Simulation summary

Q: What does r2SCAN give for AlPtLu (space group Pnma, #62)?
A: The volume is 19 Å³ per atom.